Calculations on In solute at the Σ5(210)[001] STGB in fcc Rh (solute swapped for a Rh atom 1.8 Å from the plane of the boundary, one per 0.81 nm² of boundary area) with r2SCAN (remark: this method missed its lab check) yield a segregation energy relative to a substitutional site in bulk Rh (negative = favorable segregation) of -0.52 eV.